DFT results

Task: estimate the ωB97M-V//ωB97X-D3(BJ) result for the gas-phase dissociative electron attachment e⁻ + SnMe3(Me-amd) → SnMe3 + Me-amd⁻ (Me-amd: N,N'-dimethylacetamidinato) (remark: not checked against measurements).
Answer: thermochemical threshold energy at 0 K 1.46 eV